Calculated properties

DFT (LDA) predicts that a (11-20) film of Ta2C (~8 Å thick, outermost Ta replaced by Hf) has a N(E) within ~0.2 eV of EF of 0.899 states/eV per atom. DFT (PBEsol) predicts that the (110) surface plane of PdNi3 (#47) (6.2 Å thick film) has a N(E) within ~0.2 eV of EF of 1.836 states/eV per atom, a spin polarization near the Fermi level of -81.56 % and a maximum local spin moment of 0.803 μB. DFT (r2SCAN) predicts that B2NAs (#12) has a N(E) within ~0.2 eV of EF of 0.116 states/eV per atom. DFT (r2SCAN) gives a (111) film of CoSi2 (~9 Å thick) a N(E) within ~0.2 eV of EF of 0.628 states/eV per atom. DFT (PBE) predicts that a (001) film of FeB (~7 Å thick, outermost B replaced by Ga) has a N(E) within ~0.2 eV of EF of 0.615 states/eV per atom, a spin polarization near the Fermi level of -27.42 % and a maximum local spin moment of 2.162 μB. MS2 predicts that NbSSe (P63mc) has a N(E) within ~0.2 eV of EF of 0.849 states/eV per atom. DFT (PBEsol) predicts that the (010) surface plane of ordered PtSe0.5Te1.5 (#8) (6.0 Å thick film) has a N(E) within ~0.2 eV of EF of 0.446 states/eV per atom. DFT (r2SCAN) predicts that the (10-10) surface plane of TiReSi (#189) (13.7 Å thick film) has a N(E) within ~0.2 eV of EF of 0.520 states/eV per atom. WC gives the (110) surface plane of FeCo2Ni (#123) (6.9 Å thick film) a N(E) within ~0.2 eV of EF of 1.198 states/eV per atom, a spin polarization near the Fermi level of -67.81 % and a maximum local spin moment of 2.897 μB. DFT (PBEsol) gives the (10-10) surface plane of hcp Ni (8.5 Å thick film) a N(E) within ~0.2 eV of EF of 1.754 states/eV per atom, a spin polarization near the Fermi level of -80.18 % and a maximum local spin moment of 0.738 μB. DFT (r2SCAN) gives a (110) film of CaAu2Cd (about 7 Å thick, with In for the outermost Ca) (remark: doubtful) a N(E) within ~0.2 eV of EF of 0.292 states/eV per atom. DFT (PBEsol) gives NbWSi4 (#12) a N(E) within ~0.2 eV of EF of 0.259 states/eV per atom.